HISS gives Ti₂W₁₀Al₃Cu [Fmm2, #42] (biaxial ε_∥ = +1.5%, (001) plane) a calculated electronic band gap of 0.00 eV.
hybrid DFT (HSE06) gives tantalum diarsenide [C2/m, #12] (biaxial ε_∥ = +1%, (001) plane) a calculated electronic band gap of 0.00 eV.
DFT-LDA gives ordered Ga₀.₁₂₅Al₀.₈₇₅P₀.₂₅As₀.₇₅ [Pm, #6] (+2% biaxial strain parallel to (100), zero out-of-plane strain) a calculated electronic band gap of 1.12 eV.
DFT-LDA predicts that LuFeSi [Cmcm] has a calculated electronic band gap of 0.00 eV.
DFT (r2SCAN) gives CaCrH6 [R-3] a calculated electronic band gap of 0.00 eV.
HSE12 gives LaSb2O4Cl [P4/mmm] a calculated electronic band gap of 1.70 eV.
DFT (PBEsol) predicts that SrMnSeO₆ [P312, #149] (lattice parameters set to SrMnSO₆ values) has a calculated electronic band gap of 0.69 eV.
PBEsol+DMFT predicts that VSn2PtSe8 [P3m1] (+1.6% uniaxial strain along [0001], other dimensions held) has a calculated electronic band gap of 0.00 eV.
TM predicts that Pd₃In₇ [Im3̄m, #229] (+2.4% uniaxial deformation along [001], cell otherwise fixed) has a calculated electronic band gap of 0.00 eV.
DFT (r2SCAN) gives Ag₂HgSiSe₃Te [Cm, #8] a calculated electronic band gap of 0.23 eV.
DFT-LDA gives CuBi₂S₃F [P2₁/m, #11] (+1% axial strain in the [010] direction) (remark: doubtful: so small a gap may close between the k-points) a calculated electronic band gap of 0.02 eV.
DFT (PBEsol) predicts that FeRhAu [P4/nmm, #129] has a calculated electronic band gap of 0.00 eV.
DFT-LDA predicts that Cs₂CdGeO₄ [I4̄, #82] has a calculated electronic band gap of 2.44 eV.
DFT (PBEsol) gives Mn₅Si₃ [P6₃/mcm, #193] (biaxial ε_∥ = -1%, (0001) plane) a calculated electronic band gap of 0.00 eV. When unstrained Mn5Si3 (P63/mcm) is measured, the band gap is 0 eV (metallic, no gap).
rVV10 gives C₁₀H₈I₂F₂N₂Pt [P1̄, #2] (P = 0.5 GPa) a calculated electronic band gap of 1.68 eV.
hybrid DFT (HSE06) gives Cd4ZnS5 [I-4m2] (-1.6% biaxial strain in the (001) plane) a calculated electronic band gap of 2.24 eV.
GW (G0W0@r2SCAN) predicts that auric chloride [P2₁/c, #14] (-1% axial strain in the [100] direction) has a calculated electronic band gap of 3.58 eV.
DFT (PBEsol) predicts that In₂ScB₂N₅ [Cm, #8] has a calculated electronic band gap of 1.30 eV.
DFT (PBEsol) gives CuV₃O₈ [C2/m, #12] (biaxial ε_∥ = +0.5%, (010) plane) (remark: doubtful) a calculated electronic band gap of 0.00 eV.
rVV10 predicts that TaWCo3Al3 [Pmm2] has a calculated electronic band gap of 0.00 eV.
hybrid DFT (HSE06) predicts that Ge₂Ga₂S₅ [P3̄m1, #164] (-3.6% biaxial strain parallel to (0001), zero out-of-plane strain) has a calculated electronic band gap of 0.00 eV.
r2SCAN+rVV10 predicts that Ga₂SSe₂ [R3m, #160] has a calculated electronic band gap of 0.00 eV.
HISS gives Sc4TiCd5 [P4/mmm] (+1% biaxial strain in the (110) plane) a calculated electronic band gap of 0.00 eV.
hybrid DFT (HSE06) predicts that Ti₈Rh [I4/mmm, #139] has a calculated electronic band gap of 0.00 eV.